| crystal | space group | case | theory | remark | lowest E_f (antisite pair) [eV] |
|---|---|---|---|---|---|
| CrGeS3SeTl | R-3 | elements: metals | r²SCAN | relaxed again into space group P-1 | 1.88 |